## bare W(110) surface, reaction C6H13S* → C6H13* + S* at a full inhibitor layer of hexanethiol (bound by HexSH → C6H13S* + ½ H2; 6.1 per nm²), 1.48 nm² cell
optB88-vdW//r2SCAN+rVV10 results
remark: r2SCAN+rVV10 missed its lab check on layers' densities and losses; the reference surface relaxed to a lower form
activation energy: 0.49 eV

## untwisted (0°) bilayer of PtSe2 atop HfSe2 with the bottom-to-top stacking sequence AbC BcA, sites lettered from the bottom, anions in capitals, strained to a common lattice
rev-vdW-DF2 with spin-orbit coupling results
remark: not checked against measurements
valence band maximum at the Γ point with respect to the top-surface vacuum level: -5.479 eV
wavefunction weight on layer 1 from the bottom at the valence band edge E_v: 95 %
wavefunction weight on layer 2 from the bottom at the valence band edge E_v: 5 %
M-point conduction-band minimum (CBM) measured from the upper-surface vacuum level: -5.209 eV
projected weight of the lowest-energy conduction band state on layer 1 from the bottom: 99 %
projected weight of the lowest-energy conduction band state on layer 2 from the bottom: 1 %

## WN (Pm-3m), Zn on N's site
RPBE on r2SCAN geometries results
remark: not checked against measurements
dissolution energy of Zn with bulk Zn and N2 as reference states: 2.99 eV

## removal of one chlorine atom from an isolated MoClI molecule to leave MoI
PBE0-D3(BJ)//ωB97X-D3(BJ) results
remark: not checked against measurements
bond dissociation energy at 0 K: 3.81 eV

## gaseous FeCl⁻, quintet, anion of: iron monochloride
ωB97X-D3(BJ) results
Hirshfeld partial charge on iron: -0.52 e
Hirshfeld partial charge on chlorine: -0.48 e
Hirshfeld spin on Fe: 3.90
Hirshfeld spin on Cl: 0.10

## bare Ru(0001) surface, reaction Hf(NMe2)4 → Hf(NMe2)3* + NMe2* (Hf(NMe2)4 = tetrakis(dimethylamido)hafnium) at a full inhibitor layer of acetylacetone (enol) (bound by Hacac → C5H7O2* + ½ H2; 2.5 per nm²), 1.57 nm² cell
optB88-vdW//r2SCAN+rVV10 results
remark: not checked against measurements; other bonds change too; the inhibitors move aside, over an unknown barrier
ΔE, separated reactants → adsorbed products: -1.36 eV

## gas-phase reaction Si(NMe2)3(NiPr2) → Si(NMe2)3 + NiPr2
a collision-limit estimate on CCSD(T)//PBE0-D3(BJ) results
remark: not checked against measurements
common logarithm of an upper bound on the high-pressure-limit rate constant in s⁻¹ at 200 °C: -21.3
common logarithm of an upper bound on the high-pressure-limit rate constant in s⁻¹ at 300 °C: -13.7
common logarithm of an upper bound on the high-pressure-limit rate constant in s⁻¹ at 400 °C: -8.5

## silylation channel of the gas-phase TiCl4 + SiH4 reaction leading to Ti(SiH3)Cl3 + HCl
transition-state theory with Eckart tunneling on ωB97M-V//ωB97X-D3(BJ) results
remark: not checked against measurements
log10 rate constant (cm3 molecule-1 s-1, 100 °C, high-P limit): -39.6
log10 rate constant (cm3 molecule-1 s-1, 200 °C, high-P limit): -33.8
log10 rate constant (cm3 molecule-1 s-1, 300 °C, high-P limit): -30.0
log10 rate constant (cm3 molecule-1 s-1, 400 °C, high-P limit): -27.3

## oxygen diffusion from below toward the Rh(111) surface, the most weakly bound atom of an adsorbed layer of 10.6 O atoms/nm² (6 per cell), with the others left on the surface, from its most stable site 2.15 to 4.3 Å deep to that up to 2.15 Å deep
BEEF-vdW + harmonic transition-state theory on rescaled rev-vdW-DF2 geometries and vibrations results
remark: not checked against measurements
log10 k (k in s⁻¹) at 200 °C: -1.2
log10 k (k in s⁻¹) at 300 °C: 1.3
log10 k (k in s⁻¹) at 400 °C: 3.0

## ZnInGaO4 (R3m), vacancy on the O sublattice, ordered model, (1 Ga + 3 In)-coordinated O site, neutral, 1e20 defects/cm³
PBEsol (partly with r2SCAN force constants) + T-matrix and Boltzmann transport results
remark: the same calculation in r2SCAN missed its lab check; the real, disordered material conducts heat much less well; a lower structure may have been missed; this charge state may not be the stable one
average phonon-defect scattering rate at 0.5 THz: 0.10 ns⁻¹
average phonon-defect scattering rate at 1 THz: 1.9 ns⁻¹
average phonon-defect scattering rate at 1.5 THz: 15 ns⁻¹
average phonon-defect scattering rate at 2 THz: 180 ns⁻¹
average phonon-defect scattering rate at 3 THz: 79 ns⁻¹
average phonon-defect scattering rate at 4 THz: 66 ns⁻¹

## bare (111)-oriented Cu2O surface, ordered monolayer of the carboxylic acid C3H6O2 (R-COOH → RCOO* + H*, R = ethyl, H* on a surface anion), 4.84 molecules per nm², 3 per cell
BEEF-vdW on rev-vdW-DF2 geometries results
remark: not checked against measurements; a non-stoichiometric surface may be more stable; not every molecule is bonded to the surface; protons moved, so the layer isn't quite the equation's product; includes a rearrangement of the surface
average reaction energy per adsorbate (uncoated surface and gas as reference, negative = favourable): -1.18 eV

## dissociation of SiIOC(CH3)(CHC(CH3)(O))* into acac* and SiI* on Si-terminated RhSi(011) (MnP structure, b < a < c setting), acac: acetylacetonate
harmonic transition-state theory on r2SCAN+rVV10//rev-vdW-DF2 results
remark: the same calculation in rev-vdW-DF2 missed its lab check on barriers
lg(k_fwd/s⁻¹) at 200 °C: -2.2
lg(k_fwd/s⁻¹) at 300 °C: 0.8
lg(k_fwd/s⁻¹) at 400 °C: 2.8
log10 of the backward rate constant in site⁻¹ s⁻¹ at 300 °C and unit coverages: 9.9

## adsorbed CH3N(CH3)CH2CHN(CH3)CH3 on Al/Ni-terminated NiAl(110)
rev-vdW-DF2 results
d_min(N–Al), adsorbate N to surface Al: 2.14 Å
d_min(C–Ni), adsorbate C to surface Ni: 2.01 Å
largest C-N bond length inside the adsorbate: 1.53 Å
d(C–C) in the adsorbate: 1.53 Å

## δ-Ga, r2SCAN structure
r2SCAN results
ballistic-limit conductance per cross-sectional area, current crossing the (0001) plane: 0.727 ×10¹⁵ S/m²
ballistic-limit conductance per cross-sectional area, current crossing the (10-10) plane: 0.672 ×10¹⁵ S/m²
ballistic-limit conductance per cross-sectional area, current crossing the (11-20) plane: 0.667 ×10¹⁵ S/m²
ballistic-limit conductance per cross-sectional area, current crossing the (10-11) plane: 0.665 ×10¹⁵ S/m²

## C2H2* → 2 CH* on Al-terminated Al3Ti(110)
RPBE//rev-vdW-DF2 results
forward activation barrier from the adsorbed reactant: 0.74 eV
apparent activation energy relative to the gas-phase reactant: -0.75 eV

## PH3 adsorbed on Si-terminated Mo3Si(110)
r2SCAN+rVV10//rev-vdW-DF2 results
remark: the same calculation in rev-vdW-DF2 missed its lab check on binding energies
free energy of adsorption with harmonic vibrational contributions at 200 °C and 10 Pa: -0.19 eV
free energy of adsorption with harmonic vibrational contributions at 300 °C and 10 Pa: 0.05 eV
free energy of adsorption with harmonic vibrational contributions at 400 °C and 10 Pa: 0.28 eV